Calculated properties

Calculations on the Fe-Pd-Cu compound FePd<sub>2</sub>Cu [P4/mmm, no. 123] (uniaxial strain ∥ [001]: -1.5%) with r2SCAN yield a lattice constant a of 2.785 Å, a lattice constant c of 6.964 Å, a density of 10.22 g/cm³, a mean distance to the nearest neighbour of 2.626 Å, a shortest distance from Cu to its first shell of neighbours of 2.623 Å and a longest distance from Cu to its first shell of neighbours of 2.785 Å. With HSE06, we obtain for Mo4C2SiGe [P-6m2] (remark: without LO-TO splitting) a highest zone-center phonon frequency of 618 cm⁻¹.